Calculated properties

r2SCAN predicts that a Ga atom (bonded to 5 O; 3.26 Å from the defect) at an O vacancy holding two H (charge 0; as two H on metals; the missing O was bonded to 2 In, 1 Ga and 1 Zn; nearest metals Ga at 1.7 Å, Zn at 2.0 Å, In at 2.2 Å, In at 2.6 Å and Zn at 3.3 Å) in InGaZnO4 quenched into the amorphous state at 3 K ps⁻¹ (remark: such values missed their lab check; a learned potential made the glass) has a C_Q(⁷¹Ga) of 15.6 MHz and a η (EFG) of 0.56.

transition-state theory on ωB97M-V//r2SCAN+rVV10 predicts that the reaction N-H* + HfCp(NMe2)3 → N-Hf(C5H5)(NMe2)2* + HNMe2 (HfCp(NMe2)3 = (cyclopentadienyl)tris(dimethylamido)hafnium) on amorphous Si3N4 bearing 4.3 fluorine atoms and 4.3 NH groups per square nanometer (1.16 nm² cell, gas at 10 Pa) (remark: r2SCAN+rVV10 missed its lab check on sticking probabilities; crowded by its periodic images; its edge-sharing tetrahedra may be unusually reactive; one patch of a glass that a learned potential made; other bonds change too; the adsorbed molecule has a nearly broken bond; the slab has a lower form) has a log10 of the net turnover frequency in s⁻¹ at 150 °C, neglecting competing reactions of 0.0, a log10 of the net turnover frequency in s⁻¹ at 250 °C, neglecting competing reactions of -1.1, a log10 of the net turnover frequency in s⁻¹ at 350 °C, neglecting competing reactions of -1.9 and a log10 of the net turnover frequency in s⁻¹ at 450 °C, neglecting competing reactions of -2.4.

scalar-relativistic r2SCAN predicts that the Ne–Co pair (neutral atoms, isolated) (lowest electronic state found, relative to the separate atoms) (remark: not checked against measurements) has a two-body interaction energy at 0.15 Å separation of 9276.2 eV, a two-body interaction energy at 0.2 Å separation of 5265.0 eV, a two-body interaction energy at 0.25 Å separation of 3295.4 eV, a two-body interaction energy at 0.3 Å separation of 2223.2 eV, a two-body interaction energy at 0.35 Å separation of 1525.1 eV and a two-body interaction energy at 0.4 Å separation of 1044.1 eV.

transition-state theory on rev-vdW-DF2//r2SCAN+rVV10 predicts that the reaction O-H* + MoO2Cl2 → O-MoO2Cl* + HCl at a full inhibitor layer of trimethoxy(propyl)silane (bound by Si(nPr)(OMe)3 + H* → SiC5H13O2* + CH4O; 2.5 per nm²) on a-HfO2 slab with 6.7 surface OH per nm² (1.19 nm² cell, gas at 10 Pa) (remark: not checked against measurements; from a constrained structure, not a true saddle; one patch of a glass that a learned potential made; with estimated vibrations) has an activation energy of the reaction from the adsorbed state, from the local Arrhenius slope at 400 °C of 1.33 eV, a log10 of the rate constant from the adsorbed state in s⁻¹ at 400 °C of 1.8 and a log10 of the reactive sticking probability at 400 °C of -13.2.